We ran HSE06+D3 on V3SCl7 (space group P3m1) (temperature: 300) and found that its share of the heat-carrying phonons' scattering that is by four-phonon collisions at 300 K by the Boltzmann equation in HSE06 is 6.3 % and its free path beyond which half of the heat is carried at 300 K by the Boltzmann equation in HSE06 is 37.3 nm.
When HgTe (space group F-43m) (temperature: 300) is calculated with HSE06, the share of the heat-carrying phonons' scattering that is by four-phonon collisions at 300 K by the Boltzmann equation in HSE06 is 60.6 % and the free path beyond which half of the heat is carried at 300 K by the Boltzmann equation in HSE06 is 131.5 nm.